Computed values

According to r2SCAN+rVV10, the reaction Si2H5* + H* → SiH2* + SiH4(g) (elimination from an adsorbed fragment; the group's SiH3 leaves with the other site's H) at two neighbouring rebonded atoms at a step's foot (Si-Si2H5 and Si-H) on otherwise H-passivated Si(001)-2×1 surface with rebonded SB steps (cell cross-section 4.73 nm² parallel to the surface) (remark: not checked against measurements) has an activation energy Ea of 2.60 eV and an Eb,rev referenced to the adsorbed products of 1.54 eV. According to r2SCAN+rVV10, the reaction O-Zr(NMe2)3* + H → O-Zr(NMe2)2* + HNMe2 (ligand's removal by a hydrogen atom; following O-H* + Zr(NMe2)4 → O-Zr(NMe2)3* + HNMe2; the grafted Zr is bonded to one O and one OH of the surface) on hydroxylated α-cristobalite SiO2(101) with 4.9 single silanols per nm² (cell cross-section 1.63 nm² parallel to the surface) (remark: not checked against measurements; a lower path may exist; an electron probably moves on adsorption; the surface has already gained unpaired spins) has an activation barrier from the adsorbed state of 0.19 eV.